{"formula": "tetragonal (P42/nmc) HfO2 with Y on 9.38% of the cation sites and P on 9.38% of the cation sites", "case": "stress-free, one quasi-random Hf26Y3P3O64 cell", "xc": "r²SCAN+rVV10", "remark": "the tetragonal cell is distorted, and is tetragonal only on average", "average Bader charge of Y [e]": 2.26, "average Bader charge of Hf [e]": 2.73, "average Bader charge of P [e]": 3.87, "average Bader charge of O [e]": -1.40}
{"formula": "indium gallium oxide (amorphous, 3 In per 1 Ga)", "case": "In atom (neighbours O at 2.05, 2.15, 2.19, 2.19, 2.35 and 2.64 Å; nearest metal Ga at 3.04 Å; 3.16 Å from the defect) at interstitial H (charge +1; as a hydroxyl; nearest metals In at 2.5 Å, In at 2.7 Å, In at 2.7 Å, Ga at 2.8 Å and Ga at 2.9 Å)", "xc": "LAK ΔSCF on r²SCAN geometries", "remark": "not checked against measurements; a learned potential made the glass; includes a lasting rearrangement of the glass; without the cell's charged background, about 0.2 eV higher per unit of positive charge", "In 3d XPS binding energy shift vs. the mean over In atoms in the defect-free film [eV]": 0.13}